MgNiTi (space group P4/nmm, #129) was studied in EAM (force field), where its polycrystalline shear modulus in the Voigt-Reuss-Hill approximation equals 23.70 GPa, its Hill-averaged Young's modulus equals 63.86 GPa, its C11 equals 84.43 GPa, its C12 equals 54.46 GPa, its C13 equals 68.00 GPa and its C33 equals 80.43 GPa.
Within PET-OMat-S (machine-learned potential), a neutral copper vacancy defect (next to 3 Al and 8 Cu) in Al3Cu7Ru2 (space group P3m1, #156) (vs. pure elements, 36 atoms/cell) is found to have an E_f of 0.41 eV.
A (100) film of CuGaPd (≈8 Å thick, Cu → Ag substitution at the outermost Cu sites) was studied in r2SCAN, where its work function φ equals 4.38 eV.
Within PBEsol, GaLa2Rh2 (space group Cmce, #64) is found to have a N(E) within ~0.2 eV of E_F of 0.831 states/eV per atom, a polycrystalline shear modulus in the Voigt-Reuss-Hill approximation of 16.14 GPa, a Hill-averaged Young's modulus of 45.85 GPa, a Poisson's ratio (Voigt–Reuss–Hill average) of 0.420, an aggregate compressional wave velocity V_P of 3.676 km/s and a transverse sound velocity v_t of the polycrystalline aggregate of 1.365 km/s.
The (010) face of HfSbTi2 (space group Cmcm, #63) (film thickness 10.0 Å) was studied in MS1, where its N(E) within ~0.2 eV of E_F equals 1.012 states/eV per atom.
Within r2SCAN, a neutral iridium vacancy defect (site 2 of 2) in Ir2PbY5 (space group Fmmm, #69) (vs. pure elements, 32 atoms/cell) is found to have an E_f of 2.44 eV.
A sheet of CdI2-type SiS2 (space group P-3m1) (1 layer) was studied in HSE06+D3, where its ionization potential equals 7.03 eV.
Phosphorus incorporated on the sulfur sublattice (2-fold site) in GePdS2Se (space group C2/m, #12) (substitution level 1/12) was studied in HSE06, where its calculated max. energy gap near E_F equals 1.396 eV, its calculated ε(lowest unoccupied) − ε(highest occupied) equals 1.396 eV, its net μ_spin per cell equals 1 μB and its largest local spin magnetic moment μ_spin equals 0.369 μB.
AsIn7P6 (space group R3m, #160) was studied in GFN1-xTB (tight binding), where its bulk elastic modulus equals 66 GPa.
Within HSE06, a neutral rhodium antisite on the silicon site in CaNiRhSi2 (space group I-4m2, #119) (vs. pure elements, 25 atoms/cell) (remark: doubtful: it includes the strain energy of another functional's geometry) is found to have an E_f of 1.21 eV.
The (110) face of OsP4Ru (space group P2/m, #10) (film thickness 12.6 Å) was studied in vdW-DF-cx, where its work function φ equals 4.97 eV.
Within r2SCAN, the (100) face of RhRu5 (space group C2/m, #12) (film thickness 4.7 Å) is found to have a calculated electronic band gap of 0.00 eV.
The (010) surface of LaYCo2 (space group Amm2) (6.0 Å film) was studied in WC, where its N(E) within ~0.2 eV of E_F equals 1.281 states/eV per atom.
The (11-20) face of CGe3 (space group R-3m, #166) (film thickness 9.1 Å) was studied in r²SCAN+D3(BJ)-ATM, where its E_surf equals 0.83 J/m^2.
Within HSE06, germanium incorporated on the antimony sublattice in rubidium pentafluoroantimonate(III) (space group Cmcm, #63) (substitution level 1/4) is found to have a substitutional energy of 0.79 eV.
Within HSE06, the (100) face of BaCaOSb2Sr2 (space group I4mm, #107) (film thickness 9.9 Å) is found to have a calculated electronic band gap of 0.78 eV.